First-principles data

With r2SCAN with half a core hole, we obtain for an O atom (neighbours Ga at 1.79 Å (which has 4 O), Ga at 1.79 Å (4 O); 2.98 Å from the defect) at an O vacancy (charge +2; the missing O was bonded to 2 In and 2 Zn; nearest metals Zn at 2.3 Å, Zn at 3.1 Å, In at 3.1 Å and In at 3.2 Å) in amorphous InGaZnO₄ with a low mass density of 5.24 g cm⁻³ (broadening = 1 eV, energy calibrated to expt. ZnO peak) (remark: not checked against measurements; a learned potential made the glass) a X-ray absorption cross-section σ at O K-edge peak 1 of 4 of 1.08 Mb, an O K-edge XAS peak cross-section (peak 2 of 4) of 1.06 Mb, an absolute height of the 3rd of 4 oxygen K-edge absorption peaks of 0.57 Mb and a cross section at the 4th of 4 maxima in the O K-edge XANES of 0.59 Mb.